First-principles data

Cu1 F5 Hg1 in C2/m, Cd at the Hg position, 1/4 substitution by PBEsol => near-Fermi-level density of states (DOS, window half-width ≈ 0.4 eV) 0.208 states/eV per atom, net magnetic moment of the simulation cell (spin only) 0.007 μB, highest spin magnetic moment among all atomic sites 0.868 μB
In1 Sr4 Zn1 in P4/mmm, neutral Sr vacancy (4-fold site), periodic cell with 24 atoms by PBEsol (remark: doubtful: a label or description may not fit the structure that was computed) => near-Fermi-level density of states (DOS, window half-width ≈ 0.4 eV) 0.831 states/eV per atom
Cu1 Mg1 O2 in P4/mmm by WC => near-Fermi-level density of states (DOS, window half-width ≈ 0.4 eV) 0.344 states/eV per atom
Bi1 Pt2 Se3 in R-3m by HSEsol => near-Fermi-level density of states (DOS, window half-width ≈ 0.4 eV) 0.359 states/eV per atom
Rh2AgSe4 in I41/amd, I substituting for Se, 1 in 16 by rev-vdW-DF2 => near-Fermi-level density of states (DOS, window half-width ≈ 0.4 eV) 0.470 states/eV per atom
La5 O1 Si3 in P63/mcm, S at the O position, 1/4 substitution by r2SCAN+rVV10 => near-Fermi-level density of states (DOS, window half-width ≈ 0.4 eV) 0.564 states/eV per atom
Au6 Ba1 Si8 in R-3, neutral interstitial Ne, periodic cell with 30 atoms by TM => near-Fermi-level density of states (DOS, window half-width ≈ 0.4 eV) 0.334 states/eV per atom
La1 Ni4 Pd1 in Cmmm, neutral Ni vacancy (8-fold site), periodic cell with 36 atoms by r2SCAN+rVV10 => near-Fermi-level density of states (DOS, window half-width ≈ 0.4 eV) 0.896 states/eV per atom, spin polarization near EF -55.67 %, net magnetic moment of the simulation cell (spin only) 9.829 μB, highest spin magnetic moment among all atomic sites 0.595 μB
TiAu2 in I4/mmm by WC => near-Fermi-level density of states (DOS, window half-width ≈ 0.4 eV) 0.673 states/eV per atom, spin polarization near EF 21.90 %, highest spin magnetic moment among all atomic sites 0.245 μB
As1 B3 N2 in P3m1, Ge at the As position (site 2 of 2), 1/8 substitution by PBEsol => near-Fermi-level density of states (DOS, window half-width ≈ 0.4 eV) 0.107 states/eV per atom
Ag6 Au1 In2 in C2/m by GAM => near-Fermi-level density of states (DOS, window half-width ≈ 0.4 eV) 0.294 states/eV per atom
Ca2 Ga4 Ni1 Rh3 in P-4m2 by GAM => near-Fermi-level density of states (DOS, window half-width ≈ 0.4 eV) 0.407 states/eV per atom
As3 In5 Sb2 in C2/m by MVS => near-Fermi-level density of states (DOS, window half-width ≈ 0.4 eV) 0.442 states/eV per atom
Sr2AgCu3P4 in C222 by r2SCAN => near-Fermi-level density of states (DOS, window half-width ≈ 0.4 eV) 0.338 states/eV per atom
FeNiB in Pnma by LDA => near-Fermi-level density of states (DOS, window half-width ≈ 0.4 eV) 0.663 states/eV per atom, spin polarization near EF -40.54 %, highest spin magnetic moment among all atomic sites 2.201 μB
V3Mo3Sb2 in R32 by PBEsol => near-Fermi-level density of states (DOS, window half-width ≈ 0.4 eV) 0.622 states/eV per atom
Au2 Nb3 in I4/mmm by LDA+SOC => near-Fermi-level density of states (DOS, window half-width ≈ 0.4 eV) 0.663 states/eV per atom
Hf1 K3 O9 Ta2 in P-3m1 by optB88-vdW => near-Fermi-level density of states (DOS, window half-width ≈ 0.4 eV) 0.382 states/eV per atom
Ni1 S4 V2 in P-1 by HSE06 => near-Fermi-level density of states (DOS, window half-width ≈ 0.4 eV) 0.294 states/eV per atom
AlB2-type MnB2 in P6/mmm, Y at the Mn position, 1/8 substitution by PBEsol => near-Fermi-level density of states (DOS, window half-width ≈ 0.4 eV) 0.348 states/eV per atom, spin polarization near EF 1.04 %, net magnetic moment of the simulation cell (spin only) 2.275 μB, highest spin magnetic moment among all atomic sites 2.230 μB
Ca1 Zn1 in Cmcm, neutral Zn vacancy, periodic cell with 24 atoms by HSE06 => near-Fermi-level density of states (DOS, window half-width ≈ 0.4 eV) 0.630 states/eV per atom
Hf2 Zn1 in I4/mmm by PBEsol => near-Fermi-level density of states (DOS, window half-width ≈ 0.4 eV) 0.741 states/eV per atom
Ba2MgCu2 in P4/mbm by LDA => near-Fermi-level density of states (DOS, window half-width ≈ 0.4 eV) 0.681 states/eV per atom
C3 Cu2 S3 in P-1, Ir at the Cu position (site 1 of 3), 1/8 substitution by HSE06 (remark: doubtful: the cells may be in different spin or electronic states, so their differences needn't come from the stated change) => near-Fermi-level density of states (DOS, window half-width ≈ 0.4 eV) 0.127 states/eV per atom